At the LC-ωPBE-D3(BJ)/SMD//B3LYP-D4 level, the reaction in which water, assisted by HF, cleaves the B–F bond of [B(OH)F2-F]⁻ in aqueous solution (3 further explicit waters, etchant at 1 mol/L, dissociative path) (remark: this method missed its lab check; no saddle was found, so a constrained structure stands in for it) shows a G(TS2) − ΣG(isolated reactants) for the B–O bond-forming step at 25 °C of 91.4 kJ/mol. According to RPBE ΔSCF on r²SCAN+rVV10 geometries, an S atom (in OS; bonded to O, and to 2 Ru of the surface) of reacted SOCl2 (split into OS (on Ru) and 2 × Cl (on Ru)) on clean Ru(0001) (coverage 0.99 per nm²) (remark: not checked against measurements; other products may be lower) has a S 2p3/2 core-level shift relative to S bonded to O and 2 Cl in gas-phase SOCl2, with the work function of the adsorbate-free surface added of -6.38 eV.